Simulation summary

Formula	Space group	System	Functional	Remark	Result	expt.
PbFCl-type BaHCl(100) slab	-	8.8 Å thick film	rSCAN	-	computed Eg^dir 4.192 eV	-
orthorhombic TaNbN2	Pmm2, orthorhombic	O_N defect (next to 4 Nb and 2 Ta), site fraction 1/16	PBEsol	-	substitutional energy -0.72 eV	-
tetragonal Co2HfSi2(100) slab	I4/mmm, tetragonal	7.4 Å thick film	PBEsol	-	average distance from each atom to its closest neighbor 2.314 angstrom; extent of the slab's atomic coordinates along the surface normal 5.866 angstrom; minimum interatomic distance 2.176 angstrom	-
AlSb(110) slab	-	10.8 Å thick film	LDA	-	electron affinity 4.57 eV	electron affinity 3.65 eV (single crystal, (110) face, photoelectric threshold minus gap)
tetragonal Ti2Ag(001) slab	I4/mmm, tetragonal	11.8 Å thick film	r2SCAN	doubtful: it includes the strain energy of another functional's geometry	E_surf 2.92 J m⁻²	-
monoclinic Pb6SeS5	C2/m, monoclinic	-	PBE	-	E_f -0.55 eV/atom	-
hexagonal Gd2O3	P-3m1	-	r²SCAN+D3(BJ)-ATM	-	maximum local spin moment 6.828 μ_B	-
tetragonal CuPtAl6	P4/mmm, tetragonal	-	PBE	-	density of states within about 0.4 eV of the Fermi energy 0.369 states/eV per atom; mixing energy relative to CuAl3 and PtAl3 in the Pm-3m structure -6.111 meV atom⁻¹	-
monoclinic W3Mo2(100) slab	C2/m, monoclinic	19.2 Å thick film	r2SCAN	doubtful: it includes the strain energy of another functional's geometry	E_surf 3.70 J m⁻²	-
orthorhombic In2GaP3(010) slab	Imm2, orthorhombic	18.2 Å thick film	PBEsol	-	electron affinity 4.05 eV	-
β-LiGaO2	-	-	SevenNet-0 (machine-learned potential)	-	E_f -2.06 eV/atom	-
MgPt2Al	-	slab cut parallel to the (001) plane, thickness ≈ 10 Å, indices referred to the ordered cell, Cd substituted for the outermost Mg	PBEsol	doubtful	density of states within about 0.2 eV of the Fermi energy 0.407 states/eV per atom	-